{"compound": "monoclinic bismuth cobaltite", "space_group": "P2_1/m", "system": "element: O, temperature: 1200, vacancies: 2", "method": "PET-MAD corrected by r²SCAN+U, by classical dynamics", "remark": "an upper limit", "log₁₀ D*(O) (value or upper bound, 1200 K, 2% O vacancies, MD with a DFT-corrected MLIP) [cm²/s]": -6.56, "log σ_ion (or upper bound) for O at T = 1200 K and 2% O-site vacancy concentration [log₁₀ of S/cm]": -1.12}